Simulation summary

Within DFT-r2SCAN, Tl3Np2TiS6 in #12 is found to have a magnitude of the Np spin magnetic moment with spin-orbit coupling of 3.43 μ_B, a magnitude of the Ti spin magnetic moment with spin-orbit coupling of 0.92 μ_B and a net spin moment μS from a spin-orbit calculation of 8.73 μB per formula unit.
Within DFT-r2SCAN, Ac2Ni2In in #65 is found to have a calculated band gap in the presence of spin-orbit coupling of 0.00 eV.
Ca2InGe2 in #127 was studied in DFT-r2SCAN, where its heat of formation equals -0.6 eV per atom.
Within DFT-r2SCAN, Sn4P3 in R-3m is found to have a ⟨V_Bader⟩(Sn) of 22.6 Å³ and a ⟨V_Bader⟩(P) of 24.3 Å³.
SrBi2O4 in #166 was studied in r2SCAN+rVV10 (remark: elastically unstable), where its elastic tensor component C11 equals 123 GPa, its elastic tensor component C12 equals 103 GPa, its elastic tensor component C13 equals 22.7 GPa, its elastic tensor component C33 equals 51.1 GPa, its elastic tensor component C44 equals -2.5 GPa and its elastic tensor component C14 equals -2.3 GPa.
Zn2MnN3 in #36 was studied in DFT-r2SCAN, where its hydrostatic pressure coefficient of the energy gap equals -2.6 meV/GPa, its calculated bandgap volume deformation potential αV equals 0.46 eV, its calculated derivative of the smallest direct gap with respect to ln V equals 0.33 eV, its relative change in magnetic moment per unit volumetric strain, (dM/M)/(dV/V) equals 0.59 and its B equals 173 GPa.
Within r2SCAN + SOC, La2ScAlS6 in #14 is found to have a valence-band ΔSO of 0.14 eV, a valence-band spin splitting of 0.00 meV, a VB spin-splitting coefficient α of 0.00 eV Å, a spin-orbit-induced spin splitting in the conduction band of 0.00 meV and a SOC-induced spin-splitting parameter α (conduction band) of 0.00 eV Å.
La4BiSe3 in #139 was studied in r2SCAN+rVV10, where its Fermi-level DOS including spin-orbit effects equals 0.56 per eV per atom.